crystal	system	method	remark	result
In-Ga-O in the amorphous phase (In:Ga at. ratio 1:1)	O atom (bonded to 3 Ga; 2.74 Å from the defect) at interstitial H (charge -1; as H on metal; nearest metals Ga at 1.5 Å, Ga at 2.6 Å, Ga at 2.9 Å, In at 2.9 Å and Ga at 3.0 Å)	HSE06 on r2SCAN geometries	such values missed their lab check; a learned potential made the glass; usually not the lowest form at this charge; includes a lasting rearrangement of the glass	quadrupole coupling C_Q of ¹⁷O 4.66 MHz
B1-phase Zn0.67Mg0.33O with Ti occupying 4.17% of the cation sites and 4.17% of the cation sites vacant for charge compensation	stress-free, one quasi-random Zn28Mg16Ti2O48 cell	r2SCAN+rVV10	-	mean Bader charge of Zn 1.33 e; mean Bader charge of Mg 1.75 e; mean Bader charge of Ti 2.33 e; mean Bader charge of O -1.45 e